Computed values

tetragonal WNa₂S₄ in I4̄2m by r²SCAN+rVV10 => calculated smallest valence-to-conduction band separation at the same k-point 1.47 eV
configuration 089563 of the defect with charge +1 formed in α-quartz SiO₂ by removing 1 Si and adding 1 C, 2 O and 1 H by PBEsol => energy relative to the starting structure 0.50 eV